First-principles data

Task: estimate the optB88-vdW result for Y$_{2}$SeS [R3m, No. 160] (remark: doubtful: it includes the strain energy of another functional's geometry).
Answer: heat of formation -2.07 eV/atom

Task: estimate the r²SCAN result for MgZnO$_{2}$ [I4$_{1}$/amd, No. 141] (uniaxial strain ε = -1.6% along [001]).
Answer: average volume per atom 9.5 Å³ per atom

Q: What does r²SCAN give for KCd$_{2}$InSe$_{4}$ [I$\bar{4}$2m, No. 121] (remark: without LO-TO splitting)?
A: The maximum zone-center phonon frequency (no LO-TO splitting) is 218 cm-1.

Q: What does PBEsol give for TiPdGe [P$\bar{6}$2m, No. 189] (uniaxial strain ε = +1% along [11$\bar{2}$0]) (remark: without LO-TO splitting)?
A: The maximum zone-center phonon frequency (no LO-TO splitting) is 265 cm-1.

Task: estimate the PET-OMat-S (machine-learned potential) result for TiNiCo$_{5}$ [P4/mmm, No. 123].
Answer: Voigt–Reuss–Hill shear modulus 42.01 GPa, VRH Young's modulus 115.9 GPa, elastic constant C$_{11}$ 193.3 GPa, elastic constant C$_{12}$ 167.3 GPa, elastic constant C$_{13}$ 140.3 GPa and elastic constant C$_{33}$ 175.0 GPa

Task: estimate the PET-OMat-S (machine-learned potential) result for HfCu4Zn [F-43m].
Answer: lowest optical phonon frequency at Γ (imaginary shown as negative) 91.68 cm-1

Q: What does SCAN+rVV10 give for Nb2CrMn [Fm-3m] (+1% uniaxial strain along [001])?
A: The density of electronic states g(E) within roughly 0.2 eV on either side of the Fermi level is 0.821 states/eV per atom, the average electron speed at the Fermi level is 4.134 10⁵ m/s, the ΔE vs. the undeformed cell is 1.465 meV atom⁻¹ and the uniaxial stress (tension positive) is 3.381 GPa.

Task: estimate the PBEsol result for Ru$_{4}$GeSi [P4/mmm, No. 123].
Answer: ρ$_{0λ}$ along c 5.533 10⁻¹⁶ Ω m²

Q: What does r²SCAN give for BaPbF4 [P4/mmm]?
A: The CBM effective mass is 0.53 mₑ.

Q: What does r²SCAN give for ScTaO$_{4}$ (scandium tantalate) [C2/m, No. 12]?
A: The static k value is 16.6.

Task: estimate the HSE06 result for NaCaCdInBr$_{6}$ [R3, No. 146].
Answer: average volume per atom 32.6 Å³ per atom

Task: estimate the rVV10 result for Bi$_{3}$SbTe$_{6}$ [Cm, No. 8].
Answer: average volume per atom 36.1 Å³ per atom